Formula & Symmetry & Case & Theory & Remark & Result & lab value \\
\hline
monoclinic AlNaS3SeZn2 & Cm, #8 & - & GGA-PBEsol & doubtful & hole mass (harmonic mean over directions) 1.016 m_e & - \\
orthorhombic Se2TeZn3 & I2_12_12_1, #24 & - & DFT-LDA & doubtful & hole mass (harmonic mean over directions) 0.328 m_e & - \\
CaBi2O4 & R-3m & sheet, 2 layers & rev-vdW-DF2 & - & hole mass (harmonic mean over directions) 1.096 m_e & - \\
monoclinic SSiSn2Te3 & Cm, #8 & - & r²SCAN & - & hole mass (harmonic mean over directions) 0.230 m_e & - \\
SnSSe & C2/m & sheet, 2 layers & r2SCAN+D3(BJ)-ATM & - & hole mass (harmonic mean over directions) 0.378 m_e & - \\
Na2CdSiSe4 & I-42m & - & DFT-LDA & - & hole mass (harmonic mean over directions) 0.832 m_e & - \\
trigonal Sn2SrTe3 & P-3m1, #164 & - & OFR2 & - & hole mass (harmonic mean over directions) 0.191 m_e & - \\
monoclinic InN4Sc2Y & C2/m, #12 & - & GGA-PBEsol & - & hole mass (harmonic mean over directions) 0.541 m_e; shear modulus (Hill average) 122.4 GPa; Young's modulus (Hill average) 302.3 GPa; Poisson's ratio (Hill average) 0.235; longitudinal speed of sound in a polycrystal 7.744 km/s; transverse speed of sound in a polycrystal 4.559 km/s & - \\
triclinic B2S2SeTe & P-1, #2 & - & r2SCAN+D3(BJ) & - & hole mass (harmonic mean over directions) 0.669 m_e & - \\
monoclinic AsNaPb2RbSb & Cm, #8 & - & r²SCAN & - & hole mass (harmonic mean over directions) 0.417 m_e; shear modulus (Hill average) 12.23 GPa; Young's modulus (Hill average) 31.03 GPa; highest zone-centre vibration of the computed cell 174.0 cm⁻¹; energy of mixing from RbNaPb2As2 and RbNaPb2Sb2 in the P3m1 structure 8.266 meV/atom; Poisson's ratio (Hill average) 0.268 & - \\
orthorhombic Ag2GeS4Sr & Pmn2_1, #31 & - & GGA-PBEsol & - & hole mass (harmonic mean over directions) 0.907 m_e & - \\
triclinic GaInS5Te & P1, #1 & - & GGA-PBEsol & doubtful: it relaxed to a cell whose proportions differ from the given one's by over 8% & hole mass (harmonic mean over directions) 0.825 m_e; shear modulus (Hill average) 9.35 GPa; Young's modulus (Hill average) 23.42 GPa; highest zone-centre vibration of the computed cell 373.3 cm⁻¹; energy of mixing from In2TeS5 and Ga2TeS5 in the P1 structure 1.457 meV/atom; Poisson's ratio (Hill average) 0.252 & - \\
FeOCl-type ClNZr & - & two-dimensional structure, 2 layers & r2SCAN+rVV10 & - & hole mass (harmonic mean over directions) 0.483 m_e & - \\
orthorhombic PbSnTe2 & Amm2, #38 & - & rev-vdW-DF2 & doubtful: the gap is so narrow that the bands may be inverted & hole mass (harmonic mean over directions) 0.133 m_e & Pb0.50Sn0.50Te (alloy, NaCl type, Fm-3m): hole mass = 0.385 m_e (4.5e+20 carriers per cm³, 77 K, susceptibility mass, p-type, Drude fit, infrared reflectivity) \\
trigonal CdSe2TeZn2 & P3m1, #156 & - & SCAN+rVV10 & - & hole mass (harmonic mean over directions) 0.223 m_e & - \\
monoclinic Ga2InSSeTe & Cm, #8 & - & r2SCAN-L & - & hole mass (harmonic mean over directions) 0.708 m_e & - \\
monoclinic AlBGa3InP6 & Cm, #8 & - & GGA-PBEsol & - & hole mass (harmonic mean over directions) 0.241 m_e; energy of mixing from InGa4BP6 and InAl4BP6 in the Cm structure -0.707 meV/atom & - \\
monoclinic AsBi5Sb2Se4Te8 & Pm, #6 & - & MGGAC & - & hole mass (harmonic mean over directions) 0.486 m_e & - \\
In5ScN6 & Pmm2 & - & GGA-PBEsol & doubtful: the gap is so narrow that the bands may be inverted & hole mass (harmonic mean over directions) 0.160 m_e & - \\
tetragonal Al3As3Ga2Sb2 & I-4m2, #119 & - & r²SCAN & - & hole mass (harmonic mean over directions) 0.185 m_e & - \\
orthorhombic OSn & Pca2_1, #29 & two-dimensional structure, 2 layers & rVV10 & - & hole mass (harmonic mean over directions) 3.821 m_e & - \\
tetragonal CdHgMgTe4Zn & I-4, #82 & - & GGA-PBEsol & - & hole mass (harmonic mean over directions) 0.164 m_e; shear modulus (Hill average) 15.30 GPa; Young's modulus (Hill average) 40.95 GPa; elastic constant C11 54.25 GPa; elastic constant C12 36.06 GPa; elastic constant C13 35.85 GPa & - \\
monoclinic BaCdCs2S4Zn & Cm, #8 & - & GGA-PBEsol & doubtful & hole mass (harmonic mean over directions) 0.930 m_e & - \\
monoclinic Ga4N6ScY & C2/m, #12 & - & r²SCAN & doubtful & hole mass (harmonic mean over directions) 0.454 m_e & - \\